Calculated properties

Crystal	Symmetry	Method	Result
InSe₂	C2/m, #12	r2SCAN+rVV10	frequency of the lowest-lying optical mode 29 cm-1; maximum zone-center phonon frequency with LO-TO splitting 264 cm-1
ScInSe2	R-3m	r2SCAN+rVV10	D_calc 5.27 g/cm³; formation energy ΔEcp relative to the most competing phases 36 meV atom⁻¹; crystal binding energy relative to isolated atoms 4.43 eV/atom